DFT results

We ran r²SCAN on a substitutional antimony impurity at the platinum site in B20 PtAl (P2$_{1}$3) (1 in 16) and found that its ΔE$_{sub}$ is 4.64 eV.